the gas-phase dissociation iPr → C3H6 + H, parent molecule: isopropyl radical by ωB97M-V//ωB97X-D3(BJ) (remark: not checked against measurements) => bond strength (BDE, 0 K) 1.54 eV
loss of SiH3 from Ga(SiH3)3 to give Ga(SiH3)2 in the gas phase by B2GP-PLYP-D3(BJ)//ωB97X-D3(BJ) (remark: not checked against measurements) => bond strength (BDE, 0 K) 2.81 eV
the gas-phase dissociation YI3 → YI2 + I by ωB97M-V//ωB97X-D3(BJ) (remark: not checked against measurements) => bond strength (BDE, 0 K) 3.83 eV
gas-phase dissociation ZnEt(NHMe) → Zn(NHMe) + C2H5 by ωB97M-V//ωB97X-D3(BJ) (remark: not checked against measurements) => bond strength (BDE, 0 K) 2.99 eV
loss of C6H6 from Ru(C6H6)2 to give Ru(C6H6) in the gas phase by B2GP-PLYP-D3(BJ)//ωB97X-D3(BJ) (remark: not checked against measurements) => bond strength (BDE, 0 K) 2.40 eV
the gas-phase dissociation CoBr3 → CoBr2 + Br by ωB97M-V//ωB97X-D3(BJ) (remark: not checked against measurements) => bond strength (BDE, 0 K) 1.02 eV
the gas-phase dissociation AlCl3 → AlCl2 + Cl by PBE0-D3(BJ)//ωB97X-D3(BJ) (remark: not checked against measurements) => bond strength (BDE, 0 K) 4.81 eV
gas-phase dissociation GeF4(NCMe) → GeF4 + MeCN, NCMe: acetonitrile by PBE0-D3(BJ)//ωB97X-D3(BJ) (remark: not checked against measurements) => bond strength (BDE, 0 K) 0.32 eV